Computed values

compound & system & method & remark & formation energy of the inserted nitrogen atom relative to N2 at 0 K, uncorrected [eV] & electron donation from the defect to the bottom electrode (BE) atoms by Bader partitioning & number of electrons accepted from the defect by the atoms of the top electrode itself, from Bader charge analysis & Bader charge of the added N [e] \\
\hline
a shorted capacitor of wurtzite Al0.67Sc0.33N (0001) between Pt(111) electrodes & 8 cation planes thick, ordered alloy with zigzag chains of the rarer cation, fcc Pt strained to fit the film, abrupt single-domain model, polarized from bottom to top, with one added N atom in the layer of cation plane 7 from the bottom, one per 55 Å², neutral cell & r2SCAN+rVV10 & not checked against measurements & 2.86 & 0.00 & -0.09 & -1.21 \\